With PBEsol, we obtain for rocksalt SnTe (Fm-3m) a density of 6.611 g/cm³, a mean distance to the nearest neighbour of 3.139 Å, a lattice constant a of 6.278 Å and a mean distance from the Sn site to its 6 nearest neighbours of 3.139 Å. Experiment gives SnTe (Fm-3m) a density of 6.51 g/cm³ (NaCl structure) and a = 6.31 Å (rocksalt).
Calculations on SnZnMgSe4 (Ama2) with PBEsol yield a density of 4.705 g/cm³, a mean distance to the nearest neighbour of 2.497 Å, a lattice constant a of 8.117 Å, a lattice constant b of 8.147 Å and a lattice constant c of 11.19 Å.
With PBE, we obtain for ZrFeH2 (Cmcm) a density of 6.808 g/cm³, a mean distance to the nearest neighbour of 1.922 Å, a lattice constant a of 7.371 Å, a lattice constant b of 6.488 Å, a lattice constant c of 6.083 Å and a mean distance from the Zr site to its 7 nearest neighbours of 2.207 Å.
With r2SCAN, we obtain for Nb4CN3 (P-3m1) a density of 7.991 g/cm³ and a mean distance to the nearest neighbour of 2.192 Å.